* the reaction Ir(acac)3* → Ir(CH3C(O)CC(CH3)O)(acac)2* + H* on Ir(111) precovered with 3.1 C2H5 per nm², 1.61 nm² cell, acac: acetylacetonate: r²SCAN+rVV10//rev-vdW-DF2 (remark: the same calculation in rev-vdW-DF2 missed its lab check on clean surfaces' barriers; the barrier may be too high, as the path starts above the reactants' lowest state; any barrier to entering the layer is left out) energy of the transition state relative to the gas-phase reactant -1.45 eV
* wurtzite-structure BeO with 50% of its cation sites occupied by Zn, stress-free, one quasi-random Be24Zn24O48 cell, lowest unconstrained path found for polarization reversal in 48 formula units: r2SCAN (remark: not checked against measurements) switching barrier 52.4 meV per formula unit
* HfSiO4 in I41/amd, Sn on Hf's site, net spin 1 μB at charge -1 and 0 μB at charge -2: r²SCAN + one-dimensional multiphonon theory with HSE06 coupling (remark: one charge is never the lowest (negative U); the repulsion is overstated; such values missed their lab check badly, and real capture can be far faster) direct multiphonon capture cross-section at 300 K (electron capture at charge -1) 3.6e-20 cm²
* diamond cubic Si in Fd-3m, Au on Si's site next to Sb on Si's site, charge 0, spin 1, about C3v symmetry, nucleus: Si with 4 Si at 2.34 to 2.36 Å, 5.85 Å from the atom with the most spin, mean of 3 alike: PBEsol on HSE06 geometries (remark: the ground state is unsure) net spin on the atom (in its Voronoi cell) 0.020 electrons
* SnO₂:V (P42/mnm, 4.17% of the Sn sublattice, [V] = 1.1×10²¹ cm⁻³), periodic array of neutral dopants, at the undoped r2SCAN lattice, no spin-orbit coupling: r2SCAN (remark: not checked against measurements) share of the conduction band edge on V 0.9 %, spin splitting of the conduction band edge (minority minus majority) 0.003 eV
* the reaction TaCp(CO)4* → Ta(cyclo[CCHCHCHCH])(CO)4* + H* on N-terminated ε-TaN(10-11): harmonic transition-state theory on optB88-vdW//rev-vdW-DF2 (remark: the same calculation in rev-vdW-DF2 missed its lab check on barriers; a lower path, on which other bonds change too, may exist) log10 of the forward rate constant in s⁻¹ (200 °C) 6.8, log10 of the forward rate constant in s⁻¹ (300 °C) 7.9, log10 of the forward rate constant in s⁻¹ (400 °C) 8.8, log10 of the reaction probability per collision from the gas (300 °C) 0.0
* aqueous oxidation of the Si-H bond of Si(OSiH3)2(SiH3)-H (a cluster model of silicon's native oxide) by H2O2 with F⁻, 3 further explicit waters, etchant at 1 mol/L, its parts already together, multistep oxidation: B3LYP-D4/C-PCM (remark: this method missed its lab check) Gibbs energy rise at 25 °C (between the two points that set ωB97M-V's barrier) 84.1 kJ/mol
* O_i point defect near the interface of a-SiO₂ on a-InGaZnO₄, 3.7 Å into the amorphous InGaZnO4 from interface 1, bonded to 1 O at charge +2, bonded to 2 Ga + 1 In at charge -2: HSE06 (remark: one site in one model; its depth differs with its charge) net spin moment (charge state -1) 1 μB, length of the O atom's shortest bond, to Ga (charge state -1) 1.807 Å, intrinsic atomic orbital (IAO) charge of the O atom (charge state -1) -0.80 e, largest Hirshfeld spin of one atom, on O (charge state -1) 0.49 μB
* wurtzite BeO in P63mc, W on Be's site: HSE06 (remark: spin-orbit coupling matters here, and is left out; less sure for a partly filled d or f shell; the host's gap may be too narrow) transition level above valence band (+1/0) 5.66 eV, transition level below conduction band (+1/0) 3.91 eV, transition level above valence band (0/-1) 7.11 eV, transition level below conduction band (0/-1) 2.45 eV, transition level above valence band (-1/-2) 7.73 eV, transition level below conduction band (-1/-2) 1.84 eV
* fluorinated hexagonal La2O3(0001), with 15.0 F per nm², band of the symmetric La-F stretch of F bonded to two La (mixed with the antisymmetric La-F stretch of F bonded to four La; antisymmetric La-F stretch of F bonded to three La; one mode per cell), 1.2 nm² cell: rev-vdW-DF2 (remark: not checked against measurements; one of several forms of this termination; less sure, as it couples to atoms that were held) infrared intensity (per cell, field normal to the surface) 5.1 km/mol
* NbSi₂ in #180, Co_Si defect: r2SCAN (remark: not checked against measurements) solution energy (against bulk Co and bulk Si) 1.44 eV
* a-GaZnO (Ga:Zn = 5:1), O atom (bonded to 3 Ga at 1.82 to 1.91 Å), defect-free, quenched sample 5: LAK on r²SCAN geometries (remark: such values missed their lab check; a learned potential made the glass) quadrupole coupling C_Q of ¹⁷O 5.76 MHz
* an extra Bi atom in amorphous Zr41Si11N48, relaxed from the largest voids, mean over sites: r2SCAN (remark: this method missed its lab check; a learned potential made the glass; single hops understate the barrier to diffusion) barrier of the easiest single hop 1.34 eV, solution energy at the easiest hop's saddle (against bulk Bi) 2.87 eV
* interstitial N atom in the vicinity of the SiO₂/Si₃N₄ interface, 1.7 Å into the amorphous SiO2 from interface 1, bonded to 3 Si at charge +1, bonded to 2 Si at charge -3: HSE06 (remark: one site in one model; the defect moves or rebonds away from this site; this method missed its lab check) isotropic O-17 hyperfine coupling of the atom with the most spin (charge state 0) -46.7 MHz
* gaseous GeCl4(PMe3), name: tetrachloro(trimethylphosphine)germanium: G0W0@ωB97X-D3(BJ)//ωB97X-D3(BJ) binding energy of occupied level 1 (counted from the highest, with levels of like energy grouped) 9.8 eV, binding energy of occupied level 2 (counted from the highest, with levels of like energy grouped) 10.5 eV, binding energy of occupied level 3 (counted from the highest, with levels of like energy grouped) 11.1 eV, binding energy of occupied level 4 (counted from the highest, with levels of like energy grouped) 11.4 eV, binding energy of occupied level 5 (counted from the highest, with levels of like energy grouped) 11.9 eV, binding energy of occupied level 6 (counted from the highest, with levels of like energy grouped) 13.1 eV
* ZnMgSe₂ in #115, Sc_Zn defect, an ordered alloy, with the pure elements as reservoirs: HSE06 (remark: a hybrid suits this metal reservoir poorly; not checked against measurements) formation energy with Fermi level in mid gap -1.85 eV, most stable charge with Fermi level in mid gap 1 e, formation energy with Fermi level at valence band top (charge +1) -3.32 eV, formation energy with Fermi level at valence band top (charge 0) -0.53 eV
* amorphous multicomponent oxide with In, Ga and Zn cations in a mole ratio of 2:3:1, Ga atom (with a share of the trapped electrons; neighbours O at 1.93, 1.95 and 1.99 Å; nearest metal Zn at 2.51 Å; 1.77 Å from the defect) at an O vacancy with one H 3.9 Å away (charge -1; as H on metal; the missing O was bonded to 1 In, 2 Ga and 1 Zn; the metals nearest to the vacant site are Zn at 1.5 Å, Ga at 1.8 Å, Ga at 2.1 Å, Zn at 2.6 Å and In at 3.6 Å): HSE06 ΔSCF on r²SCAN geometries (remark: not checked against measurements; a learned potential made the glass; metals trap two of the electrons, and in HSE06 such forms are almost never as stable as charge +1; without the cell's charged background, about 0.2 eV higher per unit of positive charge) core-level Ga 2p binding-energy shift (relative to its element's mean in the defect-free film) -1.07 eV
* a free-standing (001) film of 6 cation layers cut from monoclinic (P21/c) ZrO2, 2×1 cell, bare, doped with 1 La for Zr and 1 F for O per 54 Å² cell, dopants in the outermost cation layer: one-shot HSE06 on r²SCAN+rVV10 orbitals and geometries (remark: not checked against measurements; the k-mesh can miss a band edge) ionisation energy (face near the dopants) 7.39 eV, ionisation energy (far face) 8.85 eV, electron affinity (face near the dopants) 1.87 eV, electron affinity (far face) 3.33 eV, computed band gap (counting any surface states) 5.5 eV
* SiO₂(101) (α-cristobalite, 4.9 single silanols/nm²), reaction Mg-O-H* + ZrCl4 → Mg-O-ZrCl3* + HCl (next cycle's ligand exchange; following O-H* + MgCp2 → O-Mg(C5H5)* + CpH and then O-Mg(C5H5)* + H2O → O-Mg(OH)* + CpH; the grafted Mg is bonded to two O and one OH of the surface), 1.63 nm² cell: RPBE//r²SCAN+rVV10 (remark: not checked against measurements; the reference surface relaxed to a lower form; the starting fragment isn't quite the equation's; the surface rearranged as it relaxed) reaction energy (from the separated reactants to the separated products) 0.54 eV
* gaseous WO2(NMe2), name: (dimethylamido)dioxotungsten: G0W0@ωB97X-D3(BJ)//ωB97X-D3(BJ) (remark: not checked against measurements) binding energy of occupied level 19 (counted from the highest, with levels of like energy grouped) 28.7 eV
* bare β-Ga2O3(010), surface Ga atom (bonded to 5 O; 1.7 Å below the adsorbate-free surface's top heavy atom) beside reacted AlMe2Cl (split into CH3AlCl (on Ga and O) and CH3 (on Ga)), coverage 0.73 per nm²: PBEsol ΔSCF on r²SCAN+rVV10 geometries (remark: its lab check passed, but had no case like this; the surface is metastable, as it has a lower form; other products may be lower) core-level Ga 2p3/2 binding-energy shift (relative to the substrate's own line) 0.44 eV
* shorted capacitor of polar (Pca21) Hf0.5Zr0.5O2 (001) on Ti-ended TiN(111) and under Ir(111), 8 cation planes thick, ordered alloy, rock-salt TiN and fcc Ir strained to fit the film, abrupt single-domain model, polarization counted from cubic fluorite, polarized toward the top interface, at the interface that the polarization points toward: r²SCAN+rVV10 (remark: not checked against measurements; the top electrode is strained by up to 6.9%) areal density of contacts from the film's Hf to the electrode's Ir 15.1 per nm², shortest length of contacts from the film's Hf to the electrode's Ir 2.82 Å, mean length of contacts from the film's Hf to the electrode's Ir 3.01 Å
* tetragonal SnO, Ce_Sn defect: r²SCAN+rVV10 Bader charge of the Ce atom (defect charge +1) 1.99 e
* CH3C(C)C(C)CH2 adsorbed on Al/Ru-terminated RuAl(110): RPBE//rev-vdW-DF2 (remark: the same calculation in rev-vdW-DF2 missed its lab check) formation energy (against CH4(g) and H2(g)) 7.85 eV